Calculated properties

| compound | space group | functional | larger of the electron and hole density-of-states effective masses (r2SCAN) [m0] |
|---|---|---|---|
| K2PdCl6 | Fm-3m | a calculation of effective masses (r2SCAN on HSE06's structure, without spin-orbit coupling) | 8.21 |
| tetragonal Rb2AgPdCl5 | I4mm, #107 | a calculation of effective masses (r2SCAN on HSE06's structure, without spin-orbit coupling) | 2.39 |
| PdIBr | Pmn21 | a calculation of effective masses (r2SCAN on HSE06+D3's structure, without spin-orbit coupling) | 7.26 |